{"formula": "ordered Al0.5In0.5P0.25As0.75", "sg": "C2/m", "case": "+3.6% biaxial strain in (001), no Poisson relaxation", "xc": "r2SCAN", "frequency of the lowest Γ-point optical mode (negative values denote imaginary frequencies) [1/cm]": -74.75}
{"formula": "MgTlF3", "sg": "Pm-3m", "case": "at 4 GPa", "xc": "r2SCAN", "total (electronic + ionic) dielectric constant": 13.1}
{"formula": "Cs2SrPb2Se4", "sg": "C2/m", "xc": "r²SCAN+rVV10", "hole conductivity effective mass (directional harmonic mean) [mₑ]": 0.979}
{"formula": "RbHS", "sg": "Cmcm", "case": "at 6 GPa", "xc": "MS-PBEl", "average volume per atom [A^3/atom]": 20.5}